Q: What does r²SCAN+rVV10 on rescaled rev-vdW-DF2 geometries give for outward diffusion of P at the Ir(111) surface (1.7 P atoms/nm², from its most stable site 2.15 to 4.3 Å deep to that on the surface) (remark: not checked against measurements; a host atom moved far off its site; a lower minimum on the inner side makes the barrier from there higher; the saddle leads to a state with a displaced host atom; not the effective barrier, as the route passes a lower minimum that would trap the atom)?
A: The energy of the saddle point relative to the starting site, without zero-point energy is 0.48 eV.

Task: estimate the RPBE on rescaled rev-vdW-DF2 geometries result for inward diffusion of P at the Al/Sc-terminated Al3Sc(111) surface (1.1 P atoms/nm², from its most stable site up to 2.15 Å deep to that 2.15 to 4.3 Å deep) (remark: not checked against measurements; a host atom moved far off its site; metastable, as a structure with a displaced host atom lies over 1 eV lower; the saddle leads to a state with a displaced host atom; not the effective barrier, as the route passes a lower minimum that would trap the atom).
Answer: energy of the saddle point relative to the starting site, without zero-point energy 1.06 eV

Q: What does BEEF-vdW on rescaled rev-vdW-DF2 geometries give for N out-diffusion at the Al/Rh-terminated RhAl(110) surface (adsorbed nitrogen at 5.3 atoms per nm² (4 per cell), only the most loosely bound atom below the surface, moving from its most favorable site between 2.15 and 4.3 Å deep to the most favorable one at most 2.15 Å deep) (remark: not checked against measurements; not the effective barrier, as the route passes a lower minimum that would trap the atom)?
A: The energy of the saddle point relative to the starting site, without zero-point energy is 0.70 eV.

Task: estimate the BEEF-vdW on rescaled rev-vdW-DF2 geometries result for diffusion of subsurface F toward the Al-terminated NiAl(100) surface (adsorbed fluorine at 10.6 atoms per nm² (7 per cell), only the most loosely bound atom below the surface, moving from its most favorable site between 2.15 and 4.3 Å deep to the most favorable one at most 2.15 Å deep) (remark: not checked against measurements; run without spin, though it may be magnetic; not the effective barrier, as the route passes a lower minimum that would trap the atom).
Answer: energy of the saddle point relative to the starting site, without zero-point energy 0.35 eV